{"formula": "iridium (Ir)", "sg": "Fm-3m", "case": "tensile loading in the [110] direction, uniaxial stress state", "xc": "r2SCAN", "remark": "past the first instability in r2SCAN", "shortest Ir-Ir distance (among the unstrained crystal's neighbours, at the highest stress) [Å]": 2.68, "longest Ir-Ir distance (among the unstrained crystal's neighbours, at the highest stress) [Å]": 2.99}